{"formula": "amorphous SiO2 surface bearing 4.1 OH groups per nm²", "case": "tricarbonyl(trimethylenemethane)ruthenium adsorbed on a full inhibitor layer of benzotriazole (bound by benzotriazole + OH* → C6H4N3* + H2O; 2.1 per nm²), less one molecule per cell,, A = 1.45 nm² per cell", "xc": "HSE06-D3(BJ)//r²SCAN+rVV10", "remark": "not checked against measurements; one patch of a glass that a learned potential made; the reference layer relaxed to a lower form; the slab has a lower form", "molecular ΔE_ads (negative for binding) [eV]": -0.78}